Calculated properties

Formula & Case & Method & Remark & lg(kf/s⁻¹), ZPE-corrected, at 125 °C & lg(kf/s⁻¹), ZPE-corrected, at 400 °C & log10(k_reverse [s⁻¹]) at 125 °C, incl. ZPE & log10(k_reverse [s⁻¹]) at 400 °C, incl. ZPE \\
\hline
a Si dangling bond (backed by three C) near the interface of SiO2 on the polar faces of 4H-SiC & 0.8 Å into the 4H-SiC from interface 1, the Si face, (0001), of 4H-SiC against SiO2, total charge 0, reaction: Si• + H2 → Si-H + H & HISS + transition-state theory with a kT/h prefactor & one path at one site in one model; the released atom ends up bonded, not free; the same calculation in HSE06 missed its lab check & 0.7 & 5.9 & -15.9 & -3.9 \\